Simulation summary

Compound; Space group; Case; Theory; Remark; Isotropic HFCC for lanthanum-139 [MHz]; ¹³⁹La dipolar hyperfine term A_dip (A∥ = A_iso + 2A_dip) [MHz]
hexagonal lanthanum oxide; P-3m1; Hf–O complex (Hf_{La}–O_{i}), charge 0, spin 1/2, about Cs symmetry, nucleus: La with 8 O at 2.38 to 2.97 Å, 2.97 Å from the atom with the most spin, mean of 2 alike; HSE06; "this charge is never the stable one; the isotropic part lacks core polarization"; -18.9; -1.34